* CsCuCl₂ in P4/nmm: PBEsol formation energy -1.21 eV per atom
* SrNbSbO₆ in P312: LMBJ conduction-band effective mass 1.20 mₑ
* SnGeSiN₄ in Imma: PET-OMat-S (machine-learned potential) K0 210 GPa
* AlSe in R-3m: HSE06+D3(BJ) calculated E_gap 1.63 eV